Simulation summary

Al(CH3)2I_ads on molybdenum (321) | optB88-vdW//rev-vdW-DF2 (remark: the same calculation in rev-vdW-DF2 missed its lab check on binding energies; some starts fell apart, so it may be short-lived) | Gibbs free energy change on adsorption (harmonic) at 200 °C and 10 Pa -1.58 eV | Gibbs free energy change on adsorption (harmonic) at 300 °C and 10 Pa -1.28 eV | Gibbs free energy change on adsorption (harmonic) at 400 °C and 10 Pa -0.99 eV